## β-Si3N4(0001) with 6.0 F and 6.0 NH per nm², ligand transfer F* + Ga(NMe2)3 → NMe2* + GaF(NMe2)2, which hands NMe2 to a top Si atom (originally bonded to 3 N and 1 F), 1.50 nm² cell
r2SCAN+rVV10 results
length of the N–Si bond formed in the reaction, in the product geometry: 1.71 Å